Calculated properties

Formula & Symmetry & System & Method & Remark & Result \\
\hline
cubic ThO2 (111) with a SiO2 (001) [I-42d] overlayer & - & - & r2SCAN+rVV10 & - & separation work 2.38 J/m^2; minimum distance across the interface d_min 1.63 Å; interface dipole 2.88 eV \\
AgNbO3/NaSbO3 on La0.5Y0.5GaO3(001) & - & - & a dielectric-dependent hybrid + SOC & this method failed a lab check: barrier for electrons & conduction band offset ΔEc (positive if lower in the first layer) -0.178 eV \\
rhombohedral InF3 (01-12) with a cubic InTe (111) overlayer & - & - & r2SCAN+rVV10 & this method failed a lab check: work of separation & separation work 0.677 J/m^2 \\
Fm-3m BaSe(100) on P-3m1 Ho2O2Se(0001) & - & - & r2SCAN+rVV10 with HSE06 band edges & 4f levels left out & valence band offset ΔEv (positive if lower in the substrate) -0.0375 eV; conduction band offset ΔEc (positive if lower in the substrate) -0.333 eV \\
Cmcm ScGe2(010) on F-43m ZnS(100) & - & - & r2SCAN+rVV10 & this method failed a lab check: work of separation & separation work 1.56 J/m^2 \\
GaAs0.9375P0.0625/In0.1875Al0.8125P on GaAs(001) & - & - & HSE06 + SOC & - & conduction band offset ΔEc (positive if lower in the first layer) -0.170 eV; valence band offset ΔEv (positive if lower in the second layer) 0.855 eV; theoretical band gap Eg of the first layer 1.35 eV; theoretical band gap Eg of the second layer 2.04 eV \\
TiS2 contact to single-layer GeSe & - & - & r2SCAN+rVV10 & - & unrelaxed work of separation W_sep 0.380 J/m^2; vertical distance between the monolayer and the surface 3.09 Å; work function Φ of the contact 5.90 eV; E_vac(with sheet) − E_vac(without sheet) -0.761 eV \\
tetragonal Sr3Ti2O7 (001) with a cubic Ir (100) overlayer & - & - & r2SCAN+rVV10 & this method failed a lab check: work of separation & separation work 1.43 J/m^2 \\
LaMg2Si2 & P4/mmm & partner: Mg(0001), face: (0 0 1) & DFT-r2SCAN & - & r²SCAN adhesion energy per unit area on magnesium (0001) 1.67 J/m^2; Wad/W_coh with Mg(0001) (r2SCAN) 1.36 \\
orthorhombic NiSi (001) with a hexagonal Mg (0001) overlayer & - & - & r2SCAN+rVV10 & - & separation work 2.36 J/m^2; minimum distance across the interface d_min 2.61 Å; ΔΦ (film relative to the substrate) -0.744 eV \\
Pm-3m BaZrO3(100) on I41/amd YPO4(110) & - & - & r2SCAN+rVV10 with HSE06 band edges & - & valence band offset ΔEv (positive if lower in the substrate) 1.10 eV; conduction band offset ΔEc (positive if lower in the substrate) -2.09 eV \\
tetragonal FePd (101) with a hexagonal NbSe2 (0001) overlayer & - & - & r2SCAN+rVV10 & - & minimum distance across the interface d_min 2.48 Å; ΔΦ (film relative to the substrate) 1.10 eV \\